Calculated properties

Task: estimate the r2SCAN meta-GGA result for the (101) facet of Ag1 Ni2 O4 (P2/m, No. 10).
Answer: surface energy 0.47 J m-2

Q: What does r2SCAN meta-GGA give for O3 Ta2 Ti1 (P4/mmm, No. 123)?
A: The G is 161 GPa and the Young modulus is 403 GPa.

Task: estimate the r2SCAN meta-GGA result for the (311) facet of Cu4 Hf1 Li1 (F-43m, No. 216).
Answer: surface energy 1.66 J m-2

Task: estimate the HSE06 hybrid DFT result for Ca1 F1 N1 Sr1 (Pmmn, No. 59).
Answer: formation energy per atom -1.97 eV/atom

Q: What does HSE06 hybrid DFT give for Cu2SiS3 (Imm2)?
A: The calculated electronic band gap is 1.15 eV.
In the lab, Cu2SiS3 (phase not stated) shows a band gap of 2.56 eV.

Task: estimate the r2SCAN meta-GGA result for ordered Sr0.5Ca0.5O (I-42d, No. 122).
Answer: volume per atom 19.6 Å^3/atom

Q: What does r2SCAN meta-GGA give for Pd6Au3H (Pmmn)?
A: The crystallographic density D_x is 14.01 g/cm3, the energy relative to competing phases is 50 meV per atom, the cohesive energy per atom is 3.76 eV/atom and the N(E_F) is 0.86 per eV per atom.

Q: What does DFT (PBEsol) give for C32 Nb31 (Pm-3m, No. 221)?
A: The compression modulus is 312 GPa.